We ran DFT (r2SCAN) on cubic W (tungsten) [Im-3m, #229] (triaxial tension, σ1 = σ2 = σ3) (remark: past the first instability in r2SCAN) and found that its change in volume at 12% average linear strain is 40.5 %, its change in volume at 14% average linear strain is 48.2 %, its change in volume at 16% average linear strain is 56.1 %, its change in volume at 18% average linear strain is 64.3 % and its change in volume at 20% average linear strain is 72.8 %.
When the gas-phase reaction WOCl4(thf) → WOCl4 + THF (thf: tetrahydrofuran) is calculated with a collision-limit estimate on CCSD(T)//PBE0-D3(BJ) (remark: not checked against measurements), the upper limit of log10 k∞ (k∞ in s⁻¹) at 200 °C is 9.0, the upper limit of log10 k∞ (k∞ in s⁻¹) at 300 °C is 10.7 and the upper limit of log10 k∞ (k∞ in s⁻¹) at 400 °C is 11.9.
We ran r²SCAN+rVV10 on SiH3(NiPr2) adsorbed on hydroxylated wurtzite ZnO(10-10), with 3.0 terminal OH, 3.0 bridging OH and 3.0 H2O per nm² (associative (non-dissociative) adsorption at 0.75 nm⁻²) (remark: not checked against measurements; at best metastable, as a reacted form is lower in r2SCAN+rVV10) and found that its energy of adsorption, negative when adsorption is favorable is -0.70 eV.
We ran r²SCAN+rVV10//rev-vdW-DF2 on the bond scission of adsorbed Rh(CH2CHCH2)2 that gives Rh(CH2CHCH2)(CH2CHCH)* and H* on rhodium (211) (remark: this method puts whole depositions too far uphill; the slab's lower magnetic state isn't used) and found that its reaction energy E_rxn, non-interacting separate adsorbates is -0.31 eV.
We ran ωB97M-V//ωB97X-D3(BJ) on the capture of a free electron by vapor-phase IrCl2(OH) with dissociation to IrCl2⁻ + OH (remark: not checked against measurements; a ground state's spin is unsure) and found that its Eth (thermochemical, 0 K) is -0.57 eV.
When the reaction [C11H19O2]* + Ru(EtCp)2 → EtCp* + [C11H19O2]Ru(EtCp) (Ru(EtCp)2 = bis(ethylcyclopentadienyl)ruthenium) at a full inhibitor layer of 2,2,6,6-tetramethyl-3,5-heptanedione (enol) (bound by Hthd + NH2* → C11H19O2* + NH3; 1.7 per nm²), less one molecule per cell, on a-Si3N4 with 4.3 NH2/nm² and 4.3 NH/nm² (surface cell area 1.16 nm², p = 10 Pa) is calculated with transition-state theory on r²SCAN+rVV10 (remark: not checked against measurements; crowded by its periodic images; from a constrained structure, not a true saddle; its edge-sharing tetrahedra may be unusually reactive; one patch of a glass that a learned potential made; the final products' energy is unknown; the reference layer relaxed to a lower form; the slab has a lower form; with estimated vibrations), the log10(r_net / s⁻¹) per site at 150 °C, competing reactions neglected is -78.9, the log10(r_net / s⁻¹) per site at 250 °C, competing reactions neglected is -64.1 and the log10(r_net / s⁻¹) per site at 350 °C, competing reactions neglected is -54.0.
We ran rev-vdW-DF2 on decomposition of surface-bound Ir(cyclo-C(CH2)CHCHCHCH) to adsorbed Ir and adsorbed cyclo-C(CH2)CHCHCHCH on iridium (211) (remark: this method missed its lab check) and found that its barrier height from the adsorbed reactant to the transition state is 1.07 eV.
We ran DFT (r2SCAN) on rhombohedral LiNbO3 (lithium niobate) [R3c, #161] (structure type LiNbO3, tensile axis ∥ [2-1-13], other σij = 0) (remark: not checked against measurements) and found that its ε_eng at peak tensile stress is 8.8 %.
We ran DFT (r2SCAN) on an H atom (neighbours Zn at 1.94 Å (which has 4 O); nearest O at 2.18 and 2.59 Å) with the most spin in its sphere at interstitial H (charge 0; as H on metal; nearest metals Zn at 1.9 Å, Ga at 2.7 Å, Ga at 3.0 Å, Ga at 3.2 Å and Zn at 3.4 Å) in amorphous multicomponent oxide with In, Ga and Zn cations in a mole ratio of 1:2:1 (remark: a learned potential made the glass; the structure isn't a minimum in HSE06; this form is never the stable one in HSE06) and found that its s-channel spin population in the atom's projector augmented-wave sphere is 0.304 electrons.
We ran RPBE on a single Cu adatom on Mo(110) with In in a quarter of its top layer (remark: the same calculation in r2SCAN+rVV10 missed its lab check on metal adatoms; the added element's arrangement is assumed) and found that its E_ads (vs. isolated atom, negative = bound) is -2.878 eV.
We ran DFT (PBEsol) on interstitial Mn in anatase TiO2 [I41/amd] (in the lowest form on its migration path) (remark: not checked against measurements) and found that its V_rel (q = +3, EF = VBM) is 10.3 Å^3 and its trace of the relaxation volume tensor for q = +3, EF at the CBM is 6.7 Å^3.
When an O atom (bonded to 2 In, 1 Ga and 1 Zn; 3.83 Å from the defect) at an O vacancy holding one H (charge +1; as H on metal; the missing O was bonded to 1 In and 2 Zn; nearest metals Zn at 2.0 Å, Zn at 2.2 Å, In at 2.5 Å, Zn at 3.0 Å and In at 3.1 Å) in amorphous multicomponent oxide with In, Ga and Zn cations in a mole ratio of 2:1:3 is calculated with DFT (r2SCAN) (remark: not checked against measurements; a learned potential made the glass; without the cell's charged background, about 0.2 eV higher per unit of positive charge; with the core hole its sign may differ), the initial-state O 1s core-level binding energy shift relative to the O average in the defect-free film is 0.23 eV and the initial-state contribution to the O 1s binding energy shift, referenced to the same atom with no defect present is -0.25 eV.
When a Cl atom (bonded to Al; one of 2 alike) of intact adsorbed AlCl3 on Ru(0001) slab with an ordered (2×2) overlayer of O adatoms in threefold hcp positions (¼ monolayer) (at a coverage of 0.99/nm²) is calculated with r²SCAN+rVV10, the r(Cl-Al) is 2.09 angstrom and the vertical position with respect to the top non-H surface atom prior to adsorption is 2.9 angstrom.
We ran DFT (r2SCAN) on a Zn atom (neighbours O at 1.95, 1.99 and 2.05 Å; nearest metal Ga at 2.67 Å; 1.63 Å from the defect) with the most spin in its sphere at an O vacancy (charge +1; the missing O was bonded to 1 Ga and 2 Zn; nearest metals Ga at 1.6 Å, Zn at 1.6 Å, Zn at 2.5 Å, Ga at 3.3 Å and Ga at 3.3 Å) in amorphous gallium zinc oxide with an atomic Ga:Zn ratio of 1:1 (remark: a learned potential made the glass; this form is never the stable one in HSE06) and found that its s-channel spin population in the atom's projector augmented-wave sphere is 0.083 electrons, its p spin population ρp inside the atom's PAW sphere is 0.067 electrons and its net spin of d character in the atom's projector augmented-wave sphere is 0.002 electrons.
When interstitial H at the metastable form of the Σ5 (310)[001] symmetric tilt grain boundary in θ-CuAl2 (1 solute atom per 0.91 nm²) is calculated with RPBE (remark: not checked against measurements; a lower structure may exist), the Rice-Wang embrittlement energy per solute atom, signed negative for embrittlers and positive for cohesion enhancers, solute not redistributed after cleavage is -0.11 eV.
When P42/nmc-phase Hf0.5Zr0.5O2 whose cation sites are 6.25% Ga and whose O sites are 1.56% vacant, the vacancies compensating the dopant (Hf15Zr15Ga2O63 SQS supercell, one configuration, matched to the polar phase's (001) plane at +1% biaxial strain, own lowest-energy orientation) is calculated with r²SCAN+rVV10 (remark: the tetragonal cell is distorted, and is tetragonal only on average; the atoms moved further after the cell was relaxed, which leaves some stress), the mass density ρ is 7.958 g/cc and the effective polar phonon frequency is 238 cm⁻¹.
We ran r²SCAN+rVV10 on HfO2:Ce (Pca2₁, Ce on 6.25% of cation sites) (ε = +2% (biaxial), (001) film, Hf30Ce2O64 SQS supercell, uniform P reversal, oxygen moving across the cation planes via a Pbcm structure) (remark: this method missed its lab check; real films switch at far lower fields) and found that its theoretical intrinsic coercivity from the steepest slope of the polarization-reversal path, forward is 16.1 MV/cm and its intrinsic Ec from the steepest slope of the path (backward) is 16.1 MV/cm.
We ran r²SCAN on r²SCAN+rVV10 geometries on a Cl atom (bonded to 3 Co of the surface; one of 2 alike) of reacted BCl3 (split into BCl (on Co) and 2 × Cl (on Co)) on bare Co(0001) (coverage 1.19 per nm²) (remark: other products may be lower) and found that its initial-state Bader charge of Cl (no core hole) is -0.54 e, its Bader charge on Cl in the core-hole state, including the charge of the hole is -0.04 e, its adsorbate Bader electron gain in the core-hole state (overstates charge transfer) is 0.57 and its range of initial-state Cl 2p3/2 core-level shifts among like atoms (max − min) is 0.05 eV.
When the gas-phase reaction SbMe2(SH) → SbMe2 + SH is calculated with a collision-limit estimate on r²SCAN-D4//PBE0-D3(BJ) (remark: not checked against measurements), the upper limit of log10 k∞ (k∞ in s⁻¹) at 200 °C is -11.8, the upper limit of log10 k∞ (k∞ in s⁻¹) at 300 °C is -6.7 and the upper limit of log10 k∞ (k∞ in s⁻¹) at 400 °C is -3.2.
We ran TASK on Al-on-In substitutional defect near the amorphous HfO2/amorphous In3GaZn2O8 heterointerface (in the amorphous In3GaZn2O8, 1.5 Å away from interface 1) (remark: one site in one model; shallow levels aren't counted) and found that its stable charge state across the a-In3GaZn2O8 band gap is 0.00 e.
We ran ωB97M-V//ωB97X-D3(BJ) on the gas-phase dissociative electron attachment e⁻ + MoCl5(NHMe) → MoCl5⁻ + NHMe (remark: not checked against measurements; far from the other functionals) and found that its Eth (thermochemical, 0 K) is -3.19 eV.
We ran DFT (r2SCAN) on a Si dangling bond (backed by three Si, a model of the Pb1 centre) near the interface of SiO2 on Si(001) (0.6 Å into the Si from interface 2, total charge 0, reaction: Si-H + NH3 → Si-NH2 + H2) (remark: one path at one site in one model; an end point may not be fully relaxed; more than one step, with one saddle converged; not checked against measurements) and found that its TS energy vs. isolated neutral passivated site + NH3(g) is 1.74 eV.
When an O atom (bonded to 4 Ga at 1.93 to 2.06 Å) in amorphous Ga2O3 (defect-free, quenched sample 4) is calculated with r²SCAN with semicore states (remark: such values missed their lab check; a learned potential made the glass; the sign means little, as η is near 1), the ¹⁷O quadrupole coupling C_Q (eQV_zz/h) is -1.85 MHz.
We ran r²SCAN-D4//ωB97X-D3(BJ) on gaseous ZrCpBr⁻ (quartet, anion of: bromo(cyclopentadienyl)zirconium) (remark: the doublet is spin-contaminated, so the true gap may differ much; a ground state's spin is unsure) and found that its Eel(doublet) − Eel(quartet) is 0.20 eV.